Calculated properties

Q: What does r2SCAN give for C migration by the vacancy mechanism in Al2O3 (θ-phase, on O's site, paired with a vacancy of O, charge 0) (remark: r2SCAN's barrier changed by +0.39 eV from the smaller supercell to the larger, so it may not be converged in the cell's size; this method missed its lab check)?
A: The E$_{m}$ along [0 1 0] is 3.39 eV.

Q: What does r2SCAN give for the (101) surface of monoclinic CaIr$_{2}$O$_{9}$Sr$_{3}$ in P2$_{1}$/c, #14 (outermost layer O, subsurface Sr$_{3}$O)?
A: The E$_{vac}$ − E$_{F}$ is 3.0 eV.

Task: estimate the r2SCAN result for the (100) surface of gamma-CuTi in P4/nmm, #129 (outermost layer CuTi, subsurface CuTi).
Answer: isotropic surface stress f (tensile positive) 2.2 N/m

Task: estimate the HSE06 result for F incorporated on the O sublattice in orthorhombic LiZn(CO$_{3}$)(OH) in Pmn2$_{1}$, #31 (on the 2a site, fractional coordinates 0, 0.53, 0.94).
Answer: charge-state transition level (+/-) referenced to the VBM 4.01 eV and charge-state transition level (+/-) under the CBM 1.92 eV

Task: estimate the HSE06 result for Sr on La's site next to a vacancy of O in rhombohedral LaAlO3 in R-3c.
Answer: complex binding energy (neutral defects, positive if bound) 3.87 eV

Task: estimate the r2SCAN result for the (001) surface of orthorhombic AlGdO$_{3}$ in Imma, #74 (outermost layer half a layer of O, subsurface O, from the bulk band edges).
Answer: EA 2.6 eV

Q: What does r2SCAN with HSE06 band edges give for Zn on Si's site in Cu2ZnSiS4 in Pc (in the growth that favours it most) (remark: further charges may be stable)?
A: The E$_{f}$(q = -2, E$_{F}$ = E$_{VBM}$) is 3.72 eV.

Q: What does r2SCAN with HSE06 band edges give for a Ca-on-Te antisite in double perovskite Ba$_{2}$CaO$_{6}$Te (remark: further charges may be stable)?
A: The zero-phonon line (ZPL) for electron capture at q = -3 is 2.55 eV, the d$_{FC}$ (electron capture, initial charge state -3) is 0.77 eV, the ⟨ħω⟩ (e⁻ capture, initial q = -3) is 46 meV, the Huang–Rhys factor S (lower bound, electron capture, q = -3) is 16.6, the classical electron capture barrier for charge state -3 is 1.02 eV and the emission maximum assuming radiative electron capture by a center of charge -3 is 1.78 eV.

Q: What does r2SCAN give for the (10$\bar{1}$0) surface of trigonal B$_{2}$FO$_{4}$Sb in P3$_{2}$, #145 (outermost layer F, subsurface O and SbB, from the bulk band edges)?
A: The EA is 3.2 eV.

Task: estimate the r2SCAN+rVV10 result for Sb2Te2S in R-3m.
Answer: volume 30 Å³/atom

Q: What does HSE06 give for Cu incorporated on the Ba sublattice in rhombohedral BaO$_{3}$Ti?
A: The zero-phonon line for hole capture in charge state -1 is 2.61 eV, the lattice relaxation energy for hole capture by the -1 charge state is 1.74 eV, the mean energy of the phonons coupled to hole capture by a centre of charge -1 is 39 meV, the classical activation energy for non-radiative capture of a hole by the defect with charge -1 is 0.11 eV, the peak emission energy E$_{em}$ for hole capture at charge -1 (if radiative) is 0.87 eV and the 300 K emission peak width (FWHM) for capture of a VBM hole by the -1 charge state is 0.77 eV.

Q: What does r2SCAN with HSE06 band edges give for a Ba vacancy in triclinic Ba$_{3}$O$_{18}$P$_{4}$V$_{2}$ in P$\bar{1}$, #2 (Wyckoff 2i, at 0.42 0.79 0.41 in direct coordinates) (remark: further charges may be stable)?
A: The charge-state transition level (2+/-) referenced to the VBM is 1.21 eV, the charge-state transition level (2+/-) under the CBM is 2.01 eV, the charge-state transition level (-/2-) referenced to the VBM is 1.48 eV and the charge-state transition level (-/2-) under the CBM is 1.74 eV.

Task: estimate the r2SCAN+U result for the (01$\bar{1}$) surface of triclinic FMnO$_{4}$P in P$\bar{1}$, #2 (outermost layer half a layer of O, subsurface P, half a layer of O and 2 O).
Answer: energy of filled surface states above the top of the valence band 0.34 eV and isotropic surface stress f (tensile positive) -0.6 N/m

Q: What does r2SCAN with HSE06 band edges give for the C self-interstitial in orthorhombic Al$_{4}$CO$_{4}$ in Cmc2$_{1}$, #36?
A: The charge-state transition level (2+/+) referenced to the VBM is 1.93 eV, the charge-state transition level (2+/+) under the CBM is 3.26 eV, the charge-state transition level (+/0) referenced to the VBM is 2.88 eV, the charge-state transition level (+/0) under the CBM is 2.31 eV, the charge-state transition level (0/-) referenced to the VBM is 4.46 eV and the charge-state transition level (0/-) under the CBM is 0.72 eV.

Q: What does PBE0 give for Si incorporated on the Ga sublattice adjacent to the O self-interstitial in beta-Ga$_{2}$O$_{3}$?
A: The complex binding energy ((Si$_\text{Ga}$-O$_\text{i}$)$^{+}$ formed from Si$_\text{Ga}^{+}$ + O$_\text{i}^{0}$, positive if bound) is 0.18 eV and the complex binding energy ((Si$_\text{Ga}$-O$_\text{i}$)$^{-}$ formed from Si$_\text{Ga}^{+}$ + O$_\text{i}^{2-}$, positive if bound) is 1.09 eV.

Task: estimate the r2SCAN+rVV10 with HSE06 band edges result for Te on Ga's site in Ga2TeSe2 in I41md (remark: further charges may be stable; From another starting structure this defect rearranged the whole cell, so a lower form exists, its energies are upper limits, and its levels may be wrong).
Answer: charge-state transition level (0/-) referenced to the VBM 1.14 eV, charge-state transition level (0/-) under the CBM 1.38 eV, charge-state transition level (-/3-) referenced to the VBM 1.79 eV and charge-state transition level (-/3-) under the CBM 0.74 eV

Q: What does r2SCAN give for the (001) surface of monoclinic Cu$_{2}$MgO$_{8}$V$_{2}$ in P2$_{1}$/c, #14 (outermost layer O, subsurface Mg)?
A: The isotropic surface stress f (tensile positive) is -0.1 N/m.

Q: What does HSE06 give for the (100) surface of monoclinic ordered CdSiAs$_{0.5}$P$_{1.5}$ in C2, #5 (outermost layer half a layer of P, subsurface CdSi, from the bulk band edges)?
A: The ionization potential is 6.0 eV.

Q: What does r2SCAN give for the (101) surface of tetragonal C$_{4}$Hf$_{4}$Zr in I4/m, #87 (outermost layer Hf, subsurface C and Hf)?
A: The change in distance of the outermost Hf atoms from the slab midplane on relaxation is -0.16 Å.

Q: What does HSE06 give for the (101) surface of tetragonal AgCuIn$_{2}$Se$_{4}$ in I$\bar{4}$, #82 (outermost layer Se, subsurface In, from the bulk band edges)?
A: The EA is 5.0 eV.

Q: What does r2SCAN+rVV10 with HSE06 band edges give for O incorporated on the Bi sublattice in trigonal Bi$_{2}$CaMg$_{2}$ in P$\bar{3}$m1, #164?
A: The photoluminescence linewidth at 300 K for recombination of a conduction-band electron with the defect in charge state +1 is 0.27 eV.

Task: estimate the r2SCAN result for Al on Ga's site next to Zn on Ga's site in wurtzite GaN in P63mc.
Answer: charge-state transition level (0/-) referenced to the VBM 0.18 eV

Task: estimate the r2SCAN with HSE06 band edges result for N incorporated on the S sublattice in monoclinic PRuS in P2$_{1}$/c, #14 (at the chemical potential limit most favorable to the defect).
Answer: E$_{f}$(q = +3, E$_{F}$ = E$_{VBM}$) 3.09 eV, E$_{f}$(q = +2, E$_{F}$ = E$_{VBM}$) 2.63 eV, E$_{f}$(q = +1, E$_{F}$ = E$_{VBM}$) 2.33 eV and E$_{f}$(q = -1, E$_{F}$ = E$_{VBM}$) 3.39 eV

Task: estimate the HSE06 result for F on O's site next to N on O's site in Si2N2O in Cmc21.
Answer: metastable charge-state transition level (0/-) referenced to the VBM 5.21 eV and metastable charge-state transition level (0/-) under the CBM 1.40 eV